## clean Si(100)-p(2×2) with buckled dimers, surface Si atom (bonded to 3 Si, and to N of the adsorbate; 0.4 Å below the adsorbate-free surface's top heavy atom; one of 2 alike) beside intact adsorbed N2O, coverage 0.85 per nm²
r2SCAN on r2SCAN+rVV10 geometries results
remark: at best metastable, as a reacted form is lower
Bader charge of Si (ground state): 0.78 e
Bader charge of Si (with the core hole, counting its charge): -0.45 e

## amorphous SiO2 with 4.1 OH per nm², surface Si atom (bonded to H and 3 O; 3.5 Å below the adsorbate-free surface's top heavy atom) beside reacted BH3 (split into BH2 (on O) and H (on Si)), coverage 0.69 per nm²
r2SCAN on r2SCAN+rVV10 geometries results
remark: one small patch, and a learned potential made the glass; the surface is metastable, as it has a lower form; other products may be lower
Bader charge of Si (ground state): 3.10 e
Bader charge of Si (with the core hole, counting its charge): 3.06 e